First-principles data

(0001) cleavage through a layer of substitutional Bi on Co sites in hexagonal Co (cobalt metal) [P63/mmc] (Bi areal density 4.78 nm⁻², i.e. 1 per 4 in-plane primitive cells, uncharged cell, interlayer spacing 1.98 Å at the cut) was studied in r2SCAN on rescaled PBEsol geometries (remark: not checked against measurements), where its change in the work of rigid separation from the pure host value, per bismuth atom equals -2.21 eV, its ideal cleavage strength (rigid separation, estimated at the opening where the PBEsol stress peaks) equals 21.0 GPa and its relative change in peak traction with respect to the pure crystal, estimated at the PBEsol peak opening equals -39.6 %.

an MFM capacitor at V = 0 (film: Pca21 Hf0.5Zr0.5O2 (001), both electrodes: TaN (111) with Ta termination) (8 cation layers thick, ordered alloy, rock-salt TaN strained to match the film, abrupt interfaces, single domain, polarization referenced to cubic fluorite, 1/2 extra H per outermost cation at the top interface, polarization pointing toward that interface) was studied in TASK on r2SCAN+rVV10 geometries (remark: not checked against measurements; an electrode reconstructed; an electrode reconstructed in the reference capacitor), where its Φ_n(top interface) − Φ_n(stoichiometric top interface) equals -1.14 eV.